Compound	Symmetry	Case	Theory	Remark	Result	experiment
Ta2PdPtGe2	Pmc21	-	SG4	-	density of electronic states g(E) within roughly 0.4 eV on either side of the Fermi level 0.541 states/eV per atom	-
Cs2Sr2PAs	P4mm	-2.25% biaxial strain in the (001) plane, other dimensions held	PET-OMAD-S (machine-learned potential)	-	energy difference ΔE with respect to the unstrained lattice 5.541 meV per atom; half-trace of the in-plane stress tensor (compression negative) -1.071 GPa	-
orthorhombic La₃Cu	Pnma	-	r2SCAN	-	mean atomic volume 31.5 Å^3/atom	-
tetragonal Ti₂RuNi₂Si₅	I4mm	ordering with I4mm symmetry, 56% of pairs unlike	SevenNet-l3i5 (machine-learned potential)	doubtful: it relaxed to a cell whose proportions differ from the given one's by over 8%	formation energy -0.50 eV/atom	-
cubic In₂Pb	Fm-3m	-	r2SCAN	-	formation energy 0.09 eV/atom	-
Cd2Al2SiGeO8F2	C2	-1.6% uniaxial strain along [010]	HSE06	-	mean atomic volume 10.9 Å^3/atom	-
chalcopyrite zinc tin antimonide	-	(110) biaxial strain, ε = -2%	HSE06	-	calculated band gap E_g 0.52 eV	unstrained ZnSnSb2 (chalcopyrite, I-42d): band gap 0.4 eV
tetragonal Fe₃Pt₂Pd	P4/mmm	all spins aligned parallel	WC	-	calculated band gap E_g 0.00 eV	-